We ran GGA-PBEsol on a neutral Ga monovacancy (6-fold site) in ordered MgGa1.5Al0.5O4 in #12 (28-atom cell) and found that its net spin moment of the cell is 3 μB and its largest spin moment on one atom is 0.510 μB.
We ran GGA-PBEsol on a neutral Fr monovacancy in francium rubidium manganese fluoride (FrRbMnF6) in #216 (36-atom cell) and found that its net spin moment of the cell is 11 μB and its largest spin moment on one atom is 2.285 μB.
When a Sb atom occupying a Cd lattice site in CdCu2S2Se2Si in #5 (1 in 4) is calculated with r2SCAN+D3(BJ)-ATM (remark: doubtful: the moment doesn't fit the electron count, so bands are partly filled on this k-mesh), the net spin moment of the cell is 0.778 μB and the largest spin moment on one atom is 0.258 μB.
When Rh substituting for Ca in CaF2 in Fm-3m (1 in 8) is calculated with r²SCAN, the net spin moment of the cell is 3 μB and the largest spin moment on one atom is 2.340 μB.
We ran r²SCAN on a Nb atom occupying a Co lattice site in CsCl-type CoSi (25% Nb) (remark: doubtful) and found that its net spin moment of the cell is 1.018 μB and its largest spin moment on one atom is 0.528 μB.
We ran DFT-LDA on Ir substituting for Nb in ilmenite-type LiNbO3 in R-3 (1 in 8) and found that its net spin moment of the cell is 2 μB and its largest spin moment on one atom is 1.016 μB.
We ran PBEsol+U on Ga substituting for Cd in Cs2CdNiF6 in Fm-3m (1 in 4) (remark: not the ground state; doubtful: the moment doesn't fit the electron count, so bands are partly filled on this k-mesh) and found that its net spin moment of the cell is 7.25 μB and its largest spin moment on one atom is 1.787 μB.
We ran DFT-LDA on a neutral Ti monovacancy (site 3 of 3) in lithium titanium oxide (LiTi3O6) in #146 (40-atom cell) and found that its net spin moment of the cell is 0.001 μB and its largest spin moment on one atom is 0.000 μB.
When a P atom occupying an O lattice site (site 2 of 2) in calcium nickel oxide (CaNi4O8) in #166 (12.5% P) is calculated with r2SCAN+rVV10, the net spin moment of the cell is 1 μB.
When a Co atom occupying a Pd lattice site in Cl4F2PdRb2 in #12 (1 in 4) is calculated with r²SCAN, the net spin moment of the cell is 5 μB and the largest spin moment on one atom is 3.193 μB.
We ran DFT-LDA on a Pb atom occupying a K lattice site in potassium gold manganese bromide (K2AuMnBr6) in #2 (1 in 6) and found that its net spin moment of the cell is 13 μB and its largest spin moment on one atom is 3.872 μB.
When a neutral O interstitial in Ba5Sr2Au2 in P-3m1 (36-atom cell) is calculated with GGA-PBEsol (remark: doubtful: the moment doesn't fit the electron count, so bands are partly filled on this k-mesh), the net spin moment of the cell is 1.788 μB and the largest spin moment on one atom is 0.111 μB.
When a S atom occupying an O lattice site in eta-carbide-type Ni2OTi4 (1 in 4) is calculated with r²SCAN (remark: doubtful: two programs disagree under PBEsol), the net spin moment of the cell is 11.06 μB.
We ran GGA-PBEsol on a Sb atom occupying a P lattice site (site 2 of 2) in Cu3O8P2 in #146 (1 in 4) (remark: not the ground state) and found that its net spin moment of the cell is 2 μB and its largest spin moment on one atom is 0.488 μB.
We ran TASK on a Nb atom occupying a Sb lattice site in Sb2SnTe4 in #166 (1 in 8) and found that its net spin moment of the cell is 2 μB and its largest spin moment on one atom is 1.654 μB.
When a neutral Mn vacancy (site 2 of 2) in MgMn2P2O8F2 in P-1 (30-atom cell) is calculated with rMS-RPBEl, the net spin moment of the cell is 3 μB and the largest spin moment on one atom is 3.635 μB.
We ran DFT-LDA on a N atom occupying an O lattice site in Cl5Cs2IrO in #63 (1 in 4) (remark: doubtful: the moment doesn't fit the electron count, so bands are partly filled on this k-mesh) and found that its net spin moment of the cell is 6.827 μB and its largest spin moment on one atom is 0.903 μB.
We ran r²SCAN on a C atom occupying a N lattice site (site 2 of 4) in indium aluminum nitride (In2AlN3) in #146 (1 in 24) and found that its net spin moment of the cell is 1 μB and its largest spin moment on one atom is 0.329 μB.
We ran GGA-PBEsol on an As atom occupying a Mg lattice site in antifluorite GeMg2 in #225 (1 in 32) (remark: doubtful) and found that its net spin moment of the cell is 0.205 μB and its largest spin moment on one atom is 0.033 μB.
When a neutral Br vacancy (next to 3 V) in a sheet of V2CdBr6 (27-atom cell) is calculated with GGA-PBEsol (remark: not the ground state), the net spin moment of the cell is 19 μB and the largest spin moment on one atom is 2.728 μB.
When a Sb atom occupying a Hf lattice site in barium hafnium oxide (Ba4HfO6) in #167 (1 in 4) is calculated with GGA-PBEsol, the net spin moment of the cell is 1 μB and the largest spin moment on one atom is 0.178 μB.
When a Ba atom occupying a Rb lattice site (site 2 of 2) in ordered Rb0.8K0.2H in #166 (1 in 12) is calculated with r2SCAN50 (remark: doubtful), the net spin moment of the cell is 0.500 μB and the largest spin moment on one atom is 0.024 μB.
We ran rMS-RPBEl on a neutral Mg monovacancy (site 3 of 3) in magnesium vanadium iron oxide (Mg6VFeO8) in #123 (32-atom cell) and found that its net spin moment of the cell is 12.29 μB and its largest spin moment on one atom is 3.653 μB.
When Rb substituting for Ra in Ra2ZrSnO6 in Fm-3m (1 in 8) is calculated with HSE (remark: doubtful), the net spin moment of the cell is 1 μB.